Simulation summary

V3(PO4)2 (C2/m); DFT (r2SCAN); calculated Eg (direct) 2.33 eV
Mg2ScTi2VN6 (P3m1); DFT-PBEsol; B0 228 GPa
Zn2MoSiN4 (R3m); DFT (r2SCAN); calculated band gap Eg 0.56 eV
Ca4Cu3S5 (P63/mmc); DFT (r2SCAN); E_f -1.61 eV/atom
alpha-ThSi2-type lanthanum disilicide (I41/amd); DFT (r2SCAN); E_f -0.70 eV/atom [experiment: formation enthalpy = -44.4 kcal/mol (298 K)]
Y3FeC4 (Immm); DFT (r2SCAN); D_calc 5.57 g/cm^3; energy relative to competing phases 120 meV/atom; atomization energy per atom 6.23 eV/atom; total density of states (TDOS) at EF 0.28 per eV per atom
Ca4Lu2Mn3Al9 (C2); DFT (r2SCAN); modulus of rigidity 49 GPa; Young's modulus 117 GPa
Sn2Nb2O5 (Pma2); r2SCAN+rVV10; D_calc 6.62 g/cm^3; energy relative to competing phases 214 meV/atom; atomization energy per atom 5.92 eV/atom; total density of states (TDOS) at EF 0.05 per eV per atom
ZrVSbO7 (P21); r2SCAN+rVV10; volume per atom 14.3 Å3/atom
FeAl2Ge (P63/mmc); DFT (r2SCAN); D_calc 5.47 g/cm^3; energy relative to competing phases 116 meV/atom; atomization energy per atom 4.00 eV/atom; total density of states (TDOS) at EF 0.35 per eV per atom
Sr4Ca2Pb2NF (I4/mmm); DFT (r2SCAN); net magnetic moment μ 0.00 μB/atom
Mn3FeRuW3O16 (C2); r2SCAN+U; calculated band gap Eg 0.89 eV
LiMgZnCoMn2O8 (P43); r2SCAN+U (remark: the magnetic order is undecided); net magnetic moment μ 0.43 μB/atom
Si3S7 (P1); r2SCAN+rVV10; E_f -0.67 eV/atom
Gd2Mg2O5 (Cmcm); DFT (r2SCAN); site magnetic moment (max.) 6.84 μB; spontaneous magnetization 0.00 T; energy gain of the FM state over the most stable alternative spin configuration -2 meV per magnetic atom
CrVWO6 (P-421m); r2SCAN+U; calculated Eg (direct) 0.97 eV
GdBiO3 (P21/m); DFT (r2SCAN); modulus of rigidity 42 GPa; Young's modulus 111 GPa
KNaHgGe (P21/m); r2SCAN+rVV10; modulus of rigidity 9 GPa; Young's modulus 24 GPa
Ag26W7O34 (P2); hybrid DFT (HSE06); volume per atom 15.8 Å3/atom
HfMnSn2 (Cmmm); DFT (r2SCAN); E_f -0.20 eV/atom
CaFe12O19 (P63/mmc); r2SCAN+U; D_calc 4.88 g/cm^3; energy relative to competing phases 30 meV/atom
Lu3Fe2Si3 (Cmcm); DFT-PBEsol; E_f -0.76 eV/atom
Hf2ZrNi9 (R-3m), double counting: fixed, bands: pbesol, kelvin: 600; PBEsol+DMFT at 600 K with a fixed double counting, paramagnetic; band gap of the paramagnetic state from DMFT 0.0 eV; DMFT mass renormalization 1.25; DMFT Sommerfeld coefficient per mole of formula units 11.6 mJ/(mol K²); largest persistent on-site moment along one axis in the paramagnetic DMFT solution 0.04 μB; largest equal-time local moment along one axis in DMFT 1.02 μB
Sc4Mn2CH (Fd-3m); DFT (r2SCAN); D_calc 3.90 g/cm^3; energy relative to competing phases 202 meV/atom; atomization energy per atom 4.27 eV/atom; total density of states (TDOS) at EF 0.58 per eV per atom